DFT results

Crystal	Symmetry	Theory	Remark	Result
NbVC2	R-3m	DFT (PBE)	-	average volume per atom 10.2 Å³ per atom
CdMnSSe	R3m	DFT (r2SCAN)	doubtful: it includes the strain energy of another functional's geometry	formation enthalpy -0.82 eV atom⁻¹